When Ru1 Ti1 [Pm$\bar{3}$m] (at the lattice parameters of ZrRu) is calculated with GGA-PBE (remark: without LO-TO splitting), the top optical phonon is 119 cm⁻¹.
When Hf1 O6 Ru1 Sr2 [I4/m] is calculated with DFT-LDA, the density is 7.402 g/cm³, the mean distance to the nearest neighbour is 2.091 Å, the lattice constant a is 5.564 Å, the lattice constant c is 7.981 Å and the mean distance from the Hf site to its 6 nearest neighbours is 2.030 Å.
When Ga2AlInAsBi3 [Cm] (-1% uniaxial strain along [010]) is calculated with GGA-PBEsol, the volume is 30.6 Å³ per atom.
We ran PBE0 on Cl4 F2 Li3 Sc1 [I4/mmm] and found that its calculated band gap is 6.53 eV.
We ran GGA-PBE on YSc2N3 [P-3m1] (+0.8% uniaxial strain along [1-100]) and found that its energy relative to the unstrained cell is 0.747 meV/atom and its uniaxial stress, positive in tension is 2.552 GPa.
When Co4 Ni4 Tm1 V4 [I4/mmm] is calculated with GGA-PBE, the energy of formation is -0.10 eV per atom.
We ran GGA-PBEsol on Cd3 Mn2 Te5 [R$\bar{3}$m] (ε_[11$\bar{2}$0] = +1.5%, uniaxial) (remark: not the ground state) and found that its calculated band gap is 0.00 eV.
We ran rSCAN on Hf1 O8 Si1 Sn2 [Pmmm] and found that its hole mass (harmonic mean over directions) is 2.045 m_e.
We ran GGA-PBE on Hf2 K1 La1 O6 [Amm2] and found that its volume is 14.1 Å³ per atom.
When TiNbCu4 [F-43m] (+3% biaxial strain in the (001) plane, other dimensions held) is calculated with DFT-LDA, the mean distance to the nearest neighbour is 2.551 Å, the shortest distance from Ti to its first shell of neighbours is 2.811 Å and the longest distance from Ti to its first shell of neighbours is 2.981 Å.
When Ru3AuAlB7 [Pm] (+2% biaxial strain in the (001) plane) is calculated with GGA-PBEsol (remark: doubtful), the energy relative to the unstrained cell is 8.205 meV/atom.
When Co1 Pd4 Pt1 Si3 [Pm] is calculated with GGA-PBEsol, the mean distance from the Co site to its 11 nearest neighbours is 2.681 Å.